DFT results

Formula & Space group & System & Method & Result \\
\hline
orthorhombic Hf$_{4}$Ta$_{2}$TlB$_{8}$Bi & Imm2 & - & PBEsol & bulk elastic modulus 147 GPa \\
GaIr2O6 & Cmmm & - & r2SCAN & formation energy -1.20 eV per atom \\
BaPd2Si2 & I4/mmm & - & r2SCAN & net magnetization 0.00 μB per atom \\
orthorhombic intermetallic Fe$_{5}$Al$_{6}$ & Immm & - & r2SCAN & formation energy -0.20 eV per atom \\
orthorhombic Be$_{2}$Si$_{3}$CN$_{4}$ & Cmc2$_{1}$ & - & a calculation of effective masses (r2SCAN on HSE06's structure, without spin-orbit coupling) & DOS effective mass of electrons m$_{de}$ 0.92 mₑ; hole DOS mass 1.48 mₑ; average hole effective mass 0.68 mₑ; smallest vertical gap to the next band up among states near the conduction band edge 1.01 eV; smallest principal value of the conduction-band effective mass tensor 0.35 mₑ; largest principal value of the conduction-band effective mass tensor 1.24 mₑ \\
monoclinic KSbO$_{2}$ & C2/c & - & r2SCAN & ion-clamped dielectric constant (r²SCAN) 3.56 \\
Ba2Sc8Ir5Cu3 & I4/mmm & (001) surface & r2SCAN & surface energy 0.18 J/m^2 \\
tetragonal CsGdIr$_{4}$Si$_{4}$ (cesium gadolinium iridium silicide) & P4/mmm & - & r2SCAN & formation energy -0.82 eV per atom \\